Computed values

At the DFT-PBEsol level, In1 Mg2 O2 P1 in No. 139 shows a volume of 14 Å³ per atom.
According to PET-OMat-S (machine-learned potential), Co1 Pt1 Ti2 Zr2 in No. 12 (+1% biaxial strain in the (100) plane) has an energy relative to the unstrained cell of 2.281 meV/atom and a mean in-plane stress, positive in tension of 1.956 GPa.
According to PET-OMat-S (machine-learned potential), Co1 Cu3 Fe2 Pt2 in No. 25 has a volume of 13 Å³ per atom.
At the DFT-PBE level, a sheet of Br6 Sn1 Zn2 shows an electron affinity of 3.6 eV.
According to PET-OMat-S (machine-learned potential), Pd3 Sb1 in No. 82 has a formation energy of -0.4 eV per atom.
According to HSE06@PBE, gahnite (ZnAl₂O₄) (-2.4% biaxial strain in the (001) plane) has a theoretical smallest direct gap of 6.182 eV.
According to DFT-PBE, O5 W1 Zr1 in No. 107 has a lowest optical phonon at the zone centre (negative if imaginary) of -163.9 cm⁻¹.
At the MACE-MPA-0 (machine-learned potential) level, Ge2Si5 in Cm (at 3 GPa) shows a volume of 20 Å³ per atom.